Computed values

We ran hybrid DFT (HSE06) on hydrogen interstitial defect in a-In-Ti-O, In/Ti = 5/1 (N = 155 atoms, sample 3, EF − E_CBM = 0, with respect to ½H₂) (remark: a learned potential made the glass; the activation energy is too high, to judge by measurements on In-Ga-Zn oxides) and found that its lowest formation energy plus long-range migration barrier (charge +1) is 0.31 eV.
When hydrogen interstitial defect in a-In-Ga-O, In/Ga = 1/2 (averaged over samples, EF at the CBM, relative to ½H₂) is calculated with DFT (r2SCAN) (remark: a learned potential made the glass; the activation energy is too high, to judge by measurements), the lowest formation energy plus long-range migration barrier (charge +1) is 0.31 eV.
We ran hybrid DFT (HSE06) on hydrogen interstitial defect in a-In-Si-O, In/Si = 5/1 (N = 155 atoms, sample 5, EF − E_CBM = 0, with respect to ½H₂) (remark: a learned potential made the glass; the activation energy is too high, to judge by measurements on In-Ga-Zn oxides) and found that its lowest formation energy plus long-range migration barrier (charge +1) is 0.06 eV.